Computed values

The initial uptake of RuO4 after the inhibitor hexafluoroacetylacetone (enol) (100 Pa; a full layer wherever it stays) on pristine Cu(111) against a methylated amorphous SiO2 model of SiOCH bearing 2.8 Si-CH3 and 1.4 OH groups per nm² (p_precursor = 10 Pa) was studied in transition-state theory on r2SCAN+rVV10 (no better than guessing on published processes) (remark: this method missed its lab check on sticking probabilities; first steps on ideal surfaces, not a film's selectivity; one patch of a glass that a learned potential made; the slab may have a lower form; this approach missed its lab check on selectivity; uptake on Cu(111) may be too high; uptake on SiOCH may be too low), where its log10 uptake rate on Cu(111) minus log10 uptake rate on SiOCH at 150 °C equals 13.2, its log10 uptake rate on Cu(111) minus log10 uptake rate on SiOCH at 250 °C equals 11.5 and its log10 uptake rate on Cu(111) minus log10 uptake rate on SiOCH at 350 °C equals 10.2.